Q: What does r²SCAN with HSE06 band edges + a polaron self-interaction correction give for Na substituting for Be in wurtzite BeO in P63mc (in the growth that favours it most, with chemical potentials relative to the elements of -1.66 eV for Na and -4.85 eV for Be) (remark: not converged with the cell's size; not checked against measurements)?
A: The ΔEf(q = 0) with the Fermi energy at the VBM is 3.23 eV.

Task: estimate the r2SCAN result for Cr substituting for Mg in MgZn3Se4 in P-43m (an ordered alloy).
Answer: Bader charge of the Cr atom in charge state +2 1.29 e, Bader charge of the Cr atom in charge state +1 1.27 e, Bader charge of the Cr atom in charge state 0 1.12 e and Bader charge of the Cr atom in charge state -1 0.80 e